Task: estimate the HSE06+D3 result for NaCl-type AsTm.
Answer: lattice constant a 5.630 Å
When AsTm (Fm-3m) is measured, a = 5.711 Å (NaCl type).